Compound, Symmetry, Theory, S_1 exciton binding energy (BSE) [eV], Exciton singlet–triplet splitting [meV]
niobium oxydibromide (NbOBr2), "C2, monoclinic", the Bethe-Salpeter equation (on r2SCAN's bands), 0.693, 274.6